DFT results

Q: What does DFT (r2SCAN) give for Fe₂Si₃ (P-4c2, no. 116)?
A: The density is 5.55 g/cm³, the energy above competing phases is 106 meV/atom and the cohesive energy is 4.84 eV/atom.